| formula | system | theory | remark | adsorption energy of the intact molecule, negative when bound [eV] |
|---|---|---|---|---|
| a-SiO<sub>2</sub> with an OH site density of 4.1 sites/nm² | (cyclopentadienyl)tris(dimethylamido)hafnium adsorbed on a full inhibitor layer of methanesulfonic acid (bound by MeSO3H + OH* → CH3SO3* + H2O; 3.4 per nm²), less one molecule per cell,, simulation cell cross-section 1.45 nm² | HSE06-D3(BJ)//r2SCAN+rVV10 | not checked against measurements; one patch of a glass that a learned potential made; the slab has a lower form | -0.87 |